Crystal  Symmetry  Theory  Highest phonon energy [meV]
Hf$_2$V$_3$Co  #166  r²SCAN  41